Calculated properties

Calculations on a (100)-oriented orthorhombic TiTaSiGe surface (space group Pmmn) (3.6 Å thick film) with GGA-PBEsol (remark: doubtful: it includes the strain energy of another functional's geometry) yield a surface formation energy of 1.98 J m-2.

Calculations on an atomically thin sheet of 2H-WSSe (3L) with r2SCAN+D3(BJ) yield a nearest-neighbor distance averaged over all atoms of 2.449 Å, a separation of the outermost nuclei along the surface normal of 15.99 Å and an avg. interlayer spacing of 6.383 Å.